formula & theory & remark & result \\
\hline
ZrNi/Ga2AsSb(001) contact & r²SCAN with HSE06 band edges & this method failed its lab check & Schottky barrier height for electrons 0.00 eV; Schottky barrier height for holes 0.42 eV \\
Fe(110) on top of quartz-structured SiO2(0001) & r²SCAN+rVV10 with HSE06 band edges & - & Schottky barrier height for electrons 2.32 eV \\
TiC on Ga2AsSb(001) & r²SCAN with HSE06 band edges & this method failed a lab check: a barrier's change between two contacts on one III–V crystal; this method failed a lab check: a barrier's change between two nitrides or other such compounds on Si or Ge & Schottky barrier height for electrons 0.09 eV; Schottky barrier height for holes 0.32 eV \\
W(111)/1L-SnSe & r²SCAN+rVV10 with HSE06 band edges & the sheet didn't stay whole; this method failed a lab check: a barrier's change between two contacts, against spectra & Schottky barrier height for electrons 0.685 eV; Schottky barrier height for holes 0.86 eV \\
LaSn3/GaN(000-1) contact & r²SCAN with HSE06 band edges & this method failed its lab check & Schottky barrier height for electrons 1.26 eV; Schottky barrier height for holes 1.89 eV \\
BaO(100) with a Ni3Sn4(001) overlayer & r²SCAN+rVV10 with HSE06 band edges & this method failed a lab check: a barrier's change between two metals on one substrate & Schottky barrier height for electrons 0.79 eV; Schottky barrier height for holes 2.44 eV \\
Os/ZnO(000-1) contact & r²SCAN with HSE06 band edges & this method failed its lab check & Schottky barrier height for electrons -0.38 eV; Schottky barrier height for holes 2.88 eV \\
R-3m LiPb(10-11) on I4/mmm Ba2ZrS4(001) & r²SCAN+rVV10 with HSE06 band edges & this method failed a lab check: a barrier's change between two metals on one substrate & Schottky barrier height for electrons -0.74 eV; Schottky barrier height for holes 2.10 eV \\